o-hafnium oxide in #29, pair made of the O vacancy and Al on the Hf site (V_O–Al_Hf), charge +2, spin 1/2, on the O site with 4 Hf at a mean 2.18 Å, about C1 symmetry, nucleus: O with 1 Al at 1.96 Å and 2 Hf at 2.05 to 2.17 Å, 2.38 Å from the atom with the most spin by DD-PBE0 on HSE06 geometries (remark: the electron may be partly the host's own) => isotropic hyperfine parameter a for ¹⁷O -35.9 MHz, uniaxial hyperfine constant b of the oxygen-17 nucleus (A∥ = a + 2b) -32.4 MHz, eQV_zz/h at the ¹⁷O nucleus -2.33 MHz, net spin within the atom's Voronoi cell 0.195 electrons
corundum (alumina), pair made of Cl on the O site and Ca on the Al site (Cl_O–Ca_Al), charge +1, spin 1/2, about C1 symmetry, nucleus: O with 3 Al at 1.85 to 1.94 Å, 1 Ca at 2.09 Å and 1 O at 2.09 Å, 2.09 Å from the atom with the most spin by PBEsol on HSE06 geometries => isotropic hyperfine parameter a for ¹⁷O -58.1 MHz, uniaxial hyperfine constant b of the oxygen-17 nucleus (A∥ = a + 2b) -57.9 MHz, eQV_zz/h at the ¹⁷O nucleus -4.66 MHz, net spin within the atom's Voronoi cell 0.355 electrons